Computed values

ordered Mg₀.₇₅Hg₀.₂₅Se₀.₅Te₀.₅ [R3m]
functional: hybrid DFT (HSE06)
remark: without LO-TO splitting
highest phonon wavenumber at q = 0 (without LO–TO splitting): 306 cm-1